Computed values

Within r²SCAN, CoPt₄ [I4/mmm, no. 139] is found to have a formation energy of -0.08 eV/atom. Within r²SCAN, a neutral Si vacancy in BeAl2SiN4 [I-42m] is found to have a change of the net moment by a vacancy of 0.00 μB. olivine-type Ca₂SiS₄ was studied in G0W0@r²SCAN, where its calculated least direct gap by G0W0 with spin-orbit coupling equals 5.34 eV and its calculated excess of the least direct gap over the band gap by G0W0 with spin-orbit coupling equals 0.00 eV. the Cu₂HgSnTe₂Se₂(001) surface [C2, no. 5] was studied in r²SCAN+rVV10, where its surface energy equals 0.47 J/m2.